compound & space group & theory & formation energy [eV per atom] \\
\hline
La4Sn2O & #139 & r²SCAN & -1.48 \\